Task: estimate the HSE06 hybrid DFT result for Nb_Ti in Ti2Rh6B (space group Fm-3m) (substituted fraction x = 1/8).
Answer: average DOS within approximately ±0.4 eV of the Fermi level 0.414 states/eV per atom

Q: What does v2-sregTM give for CrTiZrN3 (space group I4mm)?
A: The average DOS within approximately ±0.4 eV of the Fermi level is 0.396 states/eV per atom, the spin polarization near the Fermi level is -9.03 % and the largest local spin magnetic moment μ_spin is 2.422 μ_B.